Compound; Space group; experiment; Method; Mean plasma frequency [eV]
monoclinic Sr2PbSbO6; P21/c; -; r2SCAN+rVV10, from the Fermi surface; 2.25
tetragonal ZrPd5Si; P4/mmm; -; r2SCAN, from the Fermi surface; 2.93
hexagonal nickel(II) telluride; -; -; r2SCAN, from the Fermi surface; 4.76
PaNi3; P63/mmc; -; r2SCAN, from the Fermi surface; 3.61
monoclinic PtAl4; C2/m; -; r2SCAN, from the Fermi surface; 2.22
tetragonal Ta2BeB2; P4/mbm; -; r2SCAN, from the Fermi surface; 5.06
C40 tantalum disilicide; P6222; plasma energy 3.45 eV (optical); r2SCAN, from the Fermi surface; 3.65
hexagonal CsMo3O9; P6/mmm; -; r2SCAN+rVV10, from the Fermi surface; 3.52
tetragonal Cu4Au5Al; P4/m; -; r2SCAN, from the Fermi surface; 7.73
trigonal Co3GeSi5; P3m1; -; r2SCAN, from the Fermi surface; 6.08
trigonal PdAu3H; P3m1; -; r2SCAN, from the Fermi surface; 7.90
rhombohedral LiMo2O6; R3; -; r2SCAN+rVV10, from the Fermi surface; 4.07
TaWC2; P-6m2; -; r2SCAN, from the Fermi surface; 4.54
monoclinic Tm26S33; Cm; -; r2SCAN, from the Fermi surface; 2.44
RbBaBiInO6; F-43m; -; r2SCAN, from the Fermi surface; 1.28
triclinic Nb3O5F4; P1; -; r2SCAN+rVV10, from the Fermi surface; 2.68
tetragonal Ga4Si; I4/m; -; r2SCAN, from the Fermi surface; 11.04
tetragonal TiMo2; I4/mmm; -; r2SCAN, from the Fermi surface; 6.10
tetragonal ZnIn22SnO32; P-42m; -; r2SCAN+rVV10, from the Fermi surface; 2.40
Po2Te; P-3m1; -; r2SCAN, from the Fermi surface; 7.25
hexagonal Li2Ca3N6; P63/mcm; -; r2SCAN, from the Fermi surface; 2.67
cubic Sb5Se8; F-43m; -; r2SCAN+rVV10, from the Fermi surface; 1.12
hexagonal Sc3P2S; P63/mmc; -; r2SCAN, from the Fermi surface; 3.44
trigonal ordered YTe0.75Se0.25; P-3m1; -; r2SCAN+rVV10, from the Fermi surface; 2.30